{"compound": "isolated ruthenium adatom on the (100) surface of copper subjected to 1.5% tensile biaxial strain", "method": "transition-state theory on PBEsol with r²SCAN+rVV10's prefactor", "remark": "not checked against measurements", "hopping rate per path in the easiest direction at 25 °C [s⁻¹]": 0.00016, "hopping rate per path in the easiest direction at 100 °C [s⁻¹]": 0.32, "hopping rate per path in the easiest direction at 250 °C [s⁻¹]": 1800, "hopping rate per path in the easiest direction at 400 °C [s⁻¹]": 220000}
{"compound": "single Rh adatom on the adsorbate-free Ti-terminated TiN(111) face", "method": "transition-state theory on RPBE with rev-vdW-DF2's prefactor", "remark": "the same calculation in r2SCAN+rVV10 missed its lab check on barriers; the program warned about an electronic state; the slab's magnetism may be an artefact", "hopping rate per path in the easiest direction at 25 °C [s⁻¹]": 7.2e+08, "hopping rate per path in the easiest direction at 100 °C [s⁻¹]": 3.4e+09, "hopping rate per path in the easiest direction at 250 °C [s⁻¹]": 2e+10, "hopping rate per path in the easiest direction at 400 °C [s⁻¹]": 5.5e+10}
{"compound": "a single Mo adatom on Co(0001) under 1.5% of biaxial compression", "method": "transition-state theory on r²SCAN+rVV10 with RPBE's prefactor", "remark": "not checked against measurements", "hopping rate per path in the easiest direction at 25 °C [s⁻¹]": 1.2e+09, "hopping rate per path in the easiest direction at 100 °C [s⁻¹]": 5.7e+09, "hopping rate per path in the easiest direction at 250 °C [s⁻¹]": 3.5e+10, "hopping rate per path in the easiest direction at 400 °C [s⁻¹]": 9.4e+10}
{"compound": "single W adatom on the Ta(110) surface alloy with 25 at.% Al in the outermost layer", "method": "transition-state theory on RPBE with r²SCAN+rVV10's prefactor", "remark": "not checked against measurements; the added element's arrangement is assumed", "hopping rate per path in the easiest direction at 25 °C [s⁻¹]": 3.6e-12, "hopping rate per path in the easiest direction at 100 °C [s⁻¹]": 2.4e-07, "hopping rate per path in the easiest direction at 250 °C [s⁻¹]": 0.078, "hopping rate per path in the easiest direction at 400 °C [s⁻¹]": 88}